Computed values

Calculations on Ca₃Ag₃PSb₂ (space group P-62m) with PET-OMat-S (machine-learned potential) yield a C44 of 30.72 GPa, a ν (Hill average) of 0.243, a polycrystalline longitudinal sound velocity of 4.094 km s⁻¹, a shear sound speed (polycrystalline) of 2.386 km s⁻¹ and a Debye characteristic temperature from elastic data of 273.9 K.

Calculations on InGa₃TeSe₃ (space group P3m1) with r²SCAN+D3(BJ) yield a unit-cell parameter a of 3.901 Å and a c of 16.55 Å.

With r2SCAN meta-GGA, we obtain for Fr₂WBr₆ (111) (space group Fm-3m) (6.2 Å film) an electron work function of 4.0 eV.

With HSE12s, we obtain for Y₂FeC₂ (001) (space group C2/m) (5.6 Å film) (remark: doubtful) an electron work function of 2.2 eV.

Calculations on NiCu (001) (space group I4₁/amd) (8.7 Å film) with DFT (PBEsol) yield a mean nearest-neighbour distance of 2.435 Å, a slab thickness between the outermost nuclei of 6.984 Å and a shortest interatomic distance of 2.406 Å.

Calculations on Cs₅AgBr₄ (space group I4/mmm) with PET-OMat-S (machine-learned potential) yield a ΔHf of -1.5 eV/atom.

With HSE06@PBE, we obtain for MgZn₂InGaO₆ (space group Pm) a calculated band-gap energy of 2.7 eV.

Calculations on the (110) surface of Co5Pt4Ni4 (space group I4/m) (13.0 Å film) with EAM (force field) yield a surface energy per unit area of 2.7 J/m².